{"compound": "hcp Ru(0001) with an ordered adlayer of one O atom per primitive surface cell", "system": "primitive surface cell", "method": "DFT-r2SCAN", "remark": "the layer's order was imposed", "avg. Ru-O bond length, deposit–substrate [angstrom]": 1.96}